compound, symmetry, case, theory, result
Ta3Nb, Cmmm, at the lattice parameters of NbW3, DFT (r2SCAN), density of states within about 0.2 eV of the Fermi level 1.230 states/eV per atom; mean Fermi velocity 5.122 10⁵ m/s
Y2TeSe, R-3m, -, DFT-PBEsol, density 6.237 g/cm³; mean distance to the nearest neighbour 2.883 Å; lattice constant a 4.145 Å; lattice constant c 20.64 Å; mean distance from the Y site to its 6 nearest neighbours 2.953 Å
Cs2GeCl3I3, R3m, -, PBEsol0, calculated band gap 1.77 eV
Pb2NCl, P-4m2, -, DFT (LDA), lowest optical phonon at the zone centre (negative if imaginary) -70.65 cm⁻¹